Calculated properties

According to HSE06, Sr on Hf's site next to W on Hf's site in monoclinic HfO2 (P21/c) (in its lowest form at each charge) (remark: not checked against measurements) has a relaxation volume in charge state 0 of 7.9 Å³, a rate of change of formation energy with (001) in-plane biaxial tensile strain at charge 0 of -162 meV/% and a dE_f/dε (uniaxial stress ∥ [100], tensile ε > 0, q = 0) of -68 meV/%.